α-quartz SiO2(10-10) with 7.6 vicinal silanols per nm², ordered monolayer of the aminosilane C14H16F17NSi (O-H* + R-SiMe2(NMe2) → O-SiMe2R* + HNMe2, R = 1H,1H,2H,2H-perfluorodecyl), 2.55 molecules per nm², 2 per cell by r2SCAN+rVV10 on rev-vdW-DF2 geometries (remark: this kind of calculation missed its lab check; such changes were mostly too negative) -> ΔΦ (vacuum level shift, no band bending) 0.17 eV
zinc-blende AlAs (F-43m), C on As's site next to interstitial H, charge -2, C2v symmetry, local vibrational mode: the 13th highest of 14, mostly of atoms other than the defect's H and C, in a phonon gap by r²SCAN (remark: its lab check passed, but had no case like this) -> harmonic wavenumber ν̃ 246 1/cm, harmonic wavenumber ν̃ with the defect's carbon-12 atom replaced by carbon-13 245 1/cm
Ru(CH<sub>3</sub>CH(CH<sub>2</sub>)CH<sub>3</sub>)F<sub>4</sub> adsorbed on a (110)-oriented RuAl substrate with a mixed Al/Ru terminating layer by optB88-vdW//rev-vdW-DF2 (remark: the same calculation in rev-vdW-DF2 missed its lab check; some starts fell apart, so it may be short-lived) -> E<sub>form</sub> using solid Ru and CH<sub>4</sub>, HF and H<sub>2</sub> gases as references 0.55 eV
bare Nb(110), reaction W(CO)6 → W(CO)5* + CO* (dissociative adsorption), 1.23 nm² cell by rev-vdW-DF2//r2SCAN+rVV10 (remark: not checked against measurements) -> pre-reaction adsorption energy, negative when bound -6.68 eV
AlN, vacancy–Mg complex (V<sub>Al</sub>–Mg<sub>Al</sub>), charge -1, spin 3/2, about Cs symmetry, nucleus: N with 3 Al at 1.84 Å, 3.23 Å from the atom with the most spin by HSE -> a<sub>iso</sub>(¹⁴N) 9.40 MHz, dipolar hyperfine coupling T of ¹⁴N (A∥ = A<sub>iso</sub> + 2T) 5.47 MHz, C<sub>Q</sub>(¹⁴N) 2.02 MHz, EFG asymmetry (V<sub>xx</sub> − V<sub>yy</sub>)/V<sub>zz</sub> 0.00, spin-up minus spin-down electron count in the atom's Voronoi cell 0.348 electrons, local s-channel spin population (PAW-sphere projection) 0.014 electrons
Mn at the coincidence interface of Rh(111) with N-terminated WC-type TaN(0001), one solute atom per 1.00 nm², matched at 16:13 surface cells, rotated by 13.9°, TaN strained by 1.5% and 1.5% by r²SCAN (remark: not checked against measurements; an idealized interface, with no sites tried inside the TaN) -> ΔE<sub>seg</sub> for the most stable segregation site, bulk Rh substitutional reference (negative = attractive) -0.69 eV
amorphous ternary oxide containing indium and zinc in a mole ratio of 1 to 2, O atom (bonded to 1 In and 3 Zn at 2.03 to 2.17 Å), defect-free, quenched sample 5 by r²SCAN (remark: such values missed their lab check; a learned potential made the glass; the sign means little, as η is near 1) -> ¹⁷O quadrupole coupling constant (C_Q) 3.23 MHz, electric-field-gradient (EFG) asymmetry η 0.99
reaction TiCpCl3* + Si* → TiCpCl2* + SiCl* on Si-terminated TiSi(210) (axes b < c < a) by RPBE//rev-vdW-DF2 (remark: the saddle is only one stage's, and another may be higher; DFT didn't follow the whole path) -> E<sub>TS</sub> − E<sub>IS</sub>, with the reactants adsorbed separately as the initial state 0.55 eV
hexagonal NbSi<sub>2</sub> (P6<sub>2</sub>22), freestanding 1.32-nm-thick (0001)-oriented thin film, 6 atomic layers, 300 K, current along [11-20] by PBEsol on rescaled r2SCAN geometries (remark: not checked against measurements) -> width-normalized ballistic conductance 7.72 G₀/nm, conductance per unit cross-section in the ballistic limit 0.456 ×10¹⁵ S/m², area-normalized ballistic conductance relative to bulk 1.27, conductivity relative to bulk at the same constant relaxation time 0.924
monoclinic HfO<sub>2</sub> (P2<sub>1</sub>/c), Si–La complex (Si<sub>Hf</sub>–La<sub>Hf</sub>), charge 0, spin 1/2, about C1 symmetry, nucleus: Hf with 7 O at 2.04 to 2.23 Å, 2.17 Å from the atom with the most spin by HSE (remark: a lower, rearranged state exists) -> spin-up minus spin-down electron count in the atom's Voronoi cell -0.005 electrons, atomic p spin population ρ<sub>p</sub> (PAW sphere) -0.001 electrons, integrated d spin density inside the atomic PAW sphere -0.005 electrons
amorphous ternary oxide containing indium and gallium in a mole ratio of 1 to 1, O atom (neighbours In at 2.04 Å (which has 5 O), In at 2.06 Å (6 O), In at 2.10 Å (5 O); 2.69 Å from the defect) at an O vacancy (charge 0; the missing O was bonded to 3 In and 1 Ga; nearest metals In at 1.7 Å, Ga at 1.8 Å, In at 2.2 Å, In at 2.6 Å and Ga at 3.0 Å) by r2SCAN ΔSCF (remark: not checked against measurements; a learned potential made the glass) -> O 1s chemical shift in binding energy, referenced to the average of all O sites in the defect-free film -0.61 eV
amorphous ternary oxide containing indium and gallium in a mole ratio of 1 to 5, Ga atom (bonded to 5 O; 2.95 Å from the defect) at an O vacancy with two H 3.9 and 4.1 Å away (charge 0; as two H on metals; the missing O was bonded to 3 Ga; the metals nearest to the vacant site are Ga at 2.1 Å, Ga at 2.1 Å, Ga at 2.8 Å, Ga at 2.9 Å and Ga at 2.9 Å) by LAK on r2SCAN geometries (remark: such values missed their lab check; a learned potential made the glass; includes a lasting rearrangement of the glass) -> gallium-71 quadrupolar coupling C_Q 10.6 MHz
gas-phase dissociation TeMe(OSiMe3)⁻ → TeMe⁻ + OSiMe3 by ωB97M-V//ωB97X-D3(BJ) (remark: not checked against measurements) -> dissociation energy at 0 K 1.96 eV
isolated slab with 6 metal-atom layers built from bulk ferroelectric Pca21 ZrO<sub>2</sub> in the (001) orientation, polar axis c, at -1.5% biaxial strain, with 1 × (OH⁻ added on the positive face and H⁺ added on the negative face) per 26 Å² cell by LDA on r2SCAN+rVV10 geometries (remark: not checked against measurements; rough, as the bare film leaves this phase) -> reaction energy ΔE per +/− charge pair deposited on the surfaces of the adsorbate-free slab, with H<sub>2</sub>O as reactant (negative if downhill) -1.344 eV
the reaction 3 Pt(s) + Al(CH3)3(g) → Pt3Al(s) + 3/4 C(s) + 9/4 CH4(g) by RPBE//rev-vdW-DF2 (remark: this method missed its lab check, putting depositions too far uphill) -> reaction energy (electronic) -3.90 eV, reaction free energy at 200 °C with each gas at 1 bar -4.23 eV, reaction free energy at 300 °C with each gas at 1 bar -4.30 eV, reaction free energy at 400 °C with each gas at 1 bar -4.36 eV
pristine iridium (111) substrate, Cl atom (bonded to W; Cl-W 2.35 Å) of intact adsorbed WCl6, coverage 0.98 per nm² by r2SCAN+rVV10 (remark: at best metastable, as a reacted form is lower) -> height h above the top non-H atom of the adsorbate-free slab 4.8 Å
amorphous InGa<sub>3</sub>Zn<sub>2</sub>O<sub>8</sub> capped with amorphous HfO<sub>2</sub>, added Si atom (bonded to 4 O at 1.62 to 1.66 Å; 3.0 Å into the amorphous InGa3Zn2O8 from the interface) at Si on Ga's site with added H (charge +2; 1.8 Å into the amorphous InGa3Zn2O8 from the interface) in a stack by PBEsol ΔSCF on HSE06 geometries (remark: atoms' shifts narrowly missed their lab check; one small model of the interface; includes a wider rearrangement of the stack) -> XPS binding energy of Si 2p from the valence-band edge of amorphous InGa<sub>3</sub>Zn<sub>2</sub>O<sub>8</sub>, with single-line calibration to experiment 100.72 eV
the aqueous cleavage of the Ge-O bond of Ge(GeH3)3-OH (a cluster model of germanium) by HF2⁻, 3 further explicit waters, etchant at 1 mol/L, associative path by ωB97M-V/SMD//B3LYP-D4 (remark: this method missed its lab check) -> gas-phase electronic component of the free-energy barrier at 25 °C -54.6 kJ mol⁻¹, ΔZPE‡ at 25 °C 1.0 kJ mol⁻¹, thermal enthalpy contribution to ΔG‡ at 25 °C 3.5 kJ mol⁻¹, −TΔ‡S (25 °C) 48.3 kJ mol⁻¹
a Se vacancy near the interface of amorphous Al2O3 on monolayer WSe2, 1.6 Å into the monolayer WSe2 from interface 1 by TASK (remark: one site in one model; includes a wider rearrangement of the stack; the same calculation in HSE06 missed its lab check) -> CTL (0/-1) referenced to the VBM of single-layer WSe<sub>2</sub> 1.22 eV
amorphous In-Ga-Zn oxide (In:Ga:Zn = 2:1:3), O atom (bonded to 1 In and 2 Zn; 3.61 Å from the defect) at interstitial H (charge +1; as a hydroxyl; nearest metals Zn at 2.4 Å, Zn at 2.5 Å, Zn at 2.6 Å, Ga at 2.9 Å and Zn at 3.2 Å) by r²SCAN (remark: such values missed their lab check; a learned potential made the glass; includes a lasting rearrangement of the glass) -> ¹⁷O quadrupole coupling constant (C_Q) -3.41 MHz, electric-field-gradient (EFG) asymmetry η 0.84
Ge(110) surface covered with adsorbed hydrogen, reaction GeH3SiH3(g) + H* → SiH3* + GeH4(g) (exchange with a surface group; the two bonds swap partners) at a surface Ge atom, 1.36 nm² cell by r2SCAN+rVV10 (remark: not checked against measurements) -> pre-reaction adsorption energy, negative when bound -0.22 eV, reaction energy from separated reactants to separated products -0.21 eV, pre-desorption reaction energy, from separated reactants to adsorbed products -0.37 eV, energy of desorption of the gaseous product 0.16 eV
amorphous ternary oxide containing gallium and zinc in a mole ratio of 1 to 2, Zn atom (bonded to 4 O; 3.37 Å from the defect) at an O vacancy (charge 0; the missing O was bonded to 4 Zn; nearest metals Zn at 1.4 Å, Zn at 1.4 Å, Zn at 1.7 Å, Zn at 3.1 Å and Zn at 3.4 Å) by r²SCAN (remark: such values missed their lab check; a learned potential made the glass) -> ⁶⁷Zn NQCC (C_Q) 21.8 MHz, electric-field-gradient (EFG) asymmetry η 0.82
production of NiPr<sub>2</sub>⁻ plus PCl<sub>2</sub> by dissociative attachment of a free electron to vapor-phase PCl<sub>2</sub>(NiPr<sub>2</sub>) by r2SCAN-D4//ωB97X-D3(BJ) (remark: not checked against measurements) -> thermodynamic energy threshold E<sub>thr</sub> at 0 K 2.11 eV
bulk ZnO (P63mc) in which bismuth occupies 2.78% of the zinc positions (impurity density 1.2×10²¹ cm⁻³), periodic array of neutral dopants, at the undoped r2SCAN lattice, no spin-orbit coupling by LAK on r2SCAN geometries (remark: not checked against measurements) -> doping-induced shift of the lowest level of the split conduction band edge -1.757 eV, spectral weight of the lowest level formed by splitting of the conduction band edge E<sub>c</sub> 20 %, E(2nd-lowest split CBM level, doped) − E<sub>CBM</sub>(undoped) 0.348 eV, spectral weight of the second-lowest CBM-derived level 76 %